Compound  Symmetry  Functional  Remark  Bulk over shear modulus  Longitudinal sound speed [km/s]  Transverse sound speed [km/s]  Mean sound speed [km/s]  Debye temperature [K]  Minimum lattice thermal conductivity [W/(m K)]
Hg2P2Se6  C2/c  r²SCAN+rVV10  -  1.93  2.67  1.48  1.65  167  0.36
VNi6In  P4/mmm  r2SCAN  metallic, and in good metals electrons carry most of the heat  2.10  6.01  3.25  3.62  475  1.4
MgSnP2O7  P21/c  r2SCAN  -  1.40  5.21  3.15  3.48  440  1.2
Ti4C3As  P63/mmc  r2SCAN  metallic, and in good metals electrons carry most of the heat  1.82  8.31  4.68  5.20  683  1.9
Ti8MnGa2  Immm  r2SCAN  metallic, and in good metals electrons carry most of the heat  1.66  6.00  3.47  3.85  453  1.1
Cu9GaAl2  P4/mmm  r2SCAN  metallic, and in good metals electrons carry most of the heat  3.31  5.15  2.39  2.69  349  1.0
Ba4ScRu3O12  R-3m  r2SCAN  -  2.61  5.38  2.71  3.04  376  1.0
V7Te12  C2/m  r²SCAN+rVV10  metallic, and in good metals electrons carry most of the heat  1.81  3.30  1.86  2.07  210  0.45
Ca2YWO6  P21/c  r²SCAN+U  -  2.13  6.51  3.50  3.91  495  1.4
NbCoZn2  F-43m  r2SCAN  metallic, and in good metals electrons carry most of the heat  2.83  5.11  2.50  2.81  350  0.99
C12H14Cl4N2O2U  P-1  r²SCAN+rVV10  -  2.90  3.26  1.58  1.78  232  0.69
Na4SiSe4  Pnma  r²SCAN+rVV10  -  1.83  3.51  1.97  2.20  223  0.48
Sr2Pd3AgGa4  P-4m2  r2SCAN  metallic, and in good metals electrons carry most of the heat  4.21  3.87  1.64  1.86  203  0.53
La2Rh2CuGe3  Amm2  r2SCAN  metallic, and in good metals electrons carry most of the heat  1.78  4.91  2.78  3.09  340  0.80
Ca4GeSe5  I4  r²SCAN+rVV10  -  1.52  4.86  2.88  3.19  323  0.68
CaPdGa6  P4/mmm  r2SCAN  metallic, and in good metals electrons carry most of the heat  2.97  4.16  2.01  2.26  253  0.64
MgHfRh2  Fm-3m  r2SCAN  metallic, and in good metals electrons carry most of the heat  2.15  5.10  2.73  3.05  362  0.93
Ta6O13  C2/m  r2SCAN  metallic, and in good metals electrons carry most of the heat  3.64  5.58  2.50  2.82  354  1.0
BaPdAl3  Cmcm  r2SCAN  metallic, and in good metals electrons carry most of the heat  1.85  4.82  2.70  3.01  318  0.72
CaMgAu2  R-3m  r2SCAN  metallic, and in good metals electrons carry most of the heat  2.04  3.03  1.65  1.84  195  0.45
Cs2Hg3I8  Cm  r²SCAN+rVV10  -  2.18  1.73  0.93  1.03  87  0.16
LiZnBO3  P-1  r2SCAN  -  2.21  6.42  3.41  3.81  529  1.6
MgZr(PO4)2·4H2O  P-1  r2SCAN  -  1.44  5.66  3.40  3.76  523  1.5
Y2ScGaO  P4/mmm  r2SCAN  metallic, and in good metals electrons carry most of the heat  1.70  5.66  3.25  3.61  401  0.94
Mg2Ga2Te2S3  P-3m1  r²SCAN+rVV10  -  1.63  4.02  2.33  2.59  268  0.58
CaY2Se4  P2/m  r²SCAN+rVV10  -  1.47  4.44  2.65  2.94  288  0.59
Ca3Pd8In  R3m  r2SCAN  metallic, and in good metals electrons carry most of the heat  2.89  4.43  2.16  2.42  273  0.70
ordered Ni7Ga0.5Al0.5  P4/mmm  r2SCAN  metallic, and in good metals electrons carry most of the heat  2.12  6.21  3.34  3.73  503  1.5
LaSeS  P4/nmm  r2SCAN  metallic, and in good metals electrons carry most of the heat  2.09  4.74  2.56  2.86  294  0.66
SrZrGe2O7  C2  r2SCAN  -  2.29  6.32  3.32  3.71  459  1.2
Y2CrAgC  P4/mmm  r2SCAN  metallic, and in good metals electrons carry most of the heat  1.59  5.43  3.18  3.52  389  0.90
Ca2Sc3Sn4  P21/c  r2SCAN  metallic, and in good metals electrons carry most of the heat  1.55  4.78  2.81  3.12  313  0.66